Calculated properties

Crystal  Symmetry  Functional  Incompressibility [GPa]
Al₃AsInP₂Sb  Pmm2  PET-OMat-S (machine-learned potential)  63
lithium zinc germanate (Li₂ZnGeO₄)  C2/m  PBEsol  120
Bi4SnGe3O14  R-3m  SevenNet-l3i5+D3(BJ) (machine-learned potential)  184
CdO₂Pd  Pmna  MACE-MPA-0 (machine-learned potential)  122